DFT results

We ran optB86b-vdW on a bilayer of α-In2Se3-type Al2Se3 (fourfold side down) on α-In2Se3-type Al2Se3 (fourfold side up) midway between AcBbA BaAcB and AcBbA CbBaC stacking (sites lettered from the bottom, anions in capitals) (remark: not checked against measurements; sensitive to the choice of valence shells) and found that its energy relative to AcBbA BaAcB stacking is 12.15 meV per unit cell and its interlayer distance between facing atomic planes is 3.398 Å.